Calculated properties

Formula & Space group & Case & Functional & Remark & Result & measured \\
\hline
ordered Mg₀.₅Cd₀.₅Se (110) & I4̄2d, No. 122 & t_film = 6.4 Å & PBE+D3(BJ) & - & E_vac − E_VBM 5.87 eV & - \\
NiAs-type SnAu (101̄0) & - & t_film = 15.3 Å & r2SCAN+D3(BJ)-ATM & - & electronic DOS in a window of about ±0.2 eV centered on the Fermi energy 0.425 states/eV per atom & - \\
Ge₂Sb₄SeTe₇ & Cm, No. 8 & two-dimensional (2D) nanosheet, 1-layer & LDA & - & cleaving energy 0.35 J/m² & - \\
NbNiAl2 & I-4m2 & - & GGA-PBE & - & lattice constant a 3.804 Å; c 8.205 Å; ρ 5.751 g cm⁻³; average nearest-neighbor distance ⟨d_NN⟩ 2.690 Å; minimum interatomic distance 2.690 Å & - \\
CuZnY₂ & Fm3̄m, No. 225 & - & PET-MAD-S 1.6 (machine-learned potential) & - & volume per atom 21.7 Å^3/atom & - \\
hcp Ni & P63/mmc & (11-20) surface, 7.5 Å film & PET-OMat-S (machine-learned potential) & - & E_surf 2.38 J/m² & Ni (Fm-3m): mean surface energy = 2.28 J/m² (crystal-vapor) \\
PdPtSbBi & P3m1, No. 156 & - & GGA-PBE & - & electronic DOS in a window of about ±0.4 eV centered on the Fermi energy 0.542 states/eV per atom & - \\
ordered GeS₁.₅Se₀.₅ & R3̄m, No. 166 & - & r²SCAN & - & Hill shear modulus 34.60 GPa; Hill-averaged Young's modulus 86.36 GPa; stiffness matrix element C11 107.2 GPa; stiffness matrix element C12 33.43 GPa; stiffness matrix element C13 26.33 GPa; stiffness matrix element C33 128.0 GPa & - \\
NiPd (112̄0) & P6̄m2, No. 187 & t_film = 4.1 Å & MEAM (force field) & - & E_surf 1.56 J/m² & - \\
AlB₂N₂P (100) & Imm2, No. 44 & t_film = 6.7 Å & GGA-PBEsol & - & E_surf 0.88 J/m² & - \\
CrNb2CN2 & Imm2 & (010) surface, 6.5 Å film & r²SCAN & - & electronic DOS in a window of about ±0.2 eV centered on the Fermi energy 0.400 states/eV per atom; spin polarisation in the vicinity of the Fermi level 23.28 %; maximum local spin moment 3.091 μ_B & - \\
SnSb₂S₂Te₂ & R3̄m, No. 166 & neutral V_Te, simulation box of 28 atoms & r²SCAN & - & electronic DOS in a window of about ±0.4 eV centered on the Fermi energy 0.358 states/eV per atom & - \\
Ga₆P₅As (100) & C2, No. 5 & t_film = 5.9 Å & GGA-PBE & - & average nearest-neighbor distance ⟨d_NN⟩ 2.372 Å; z_max − z_min of the slab's atomic positions 4.335 Å; minimum interatomic distance 2.351 Å & - \\
Au (111) & Im3̄m, No. 229 & t_film = 13.1 Å & PBE+D3 & - & E_vac − E_F 4.93 eV & Au (fcc, Fm-3m): work function = 5.31 eV ((111) face) \\
SnCu₂Ag (001) & Cmcm, No. 63 & t_film = 4.4 Å & GGA-PBEsol & - & average nearest-neighbor distance ⟨d_NN⟩ 2.632 Å; z_max − z_min of the slab's atomic positions 2.618 Å; minimum interatomic distance 2.553 Å & - \\
CuAu-ordered Ga₀.₅Al₀.₅N & - & neutral V_N, simulation box of 32 atoms & PBE0 & doubtful: the moment doesn't fit the electron count, so bands are partly filled on this k-mesh & theoretical width of the largest electronic gap close to E_F 2.721 eV; theoretical electronic gap between occupied and empty levels 0.000 eV; net magnetic moment of the simulation cell (spin only) 0.750 μ_B; maximum local spin moment 0.119 μ_B & - \\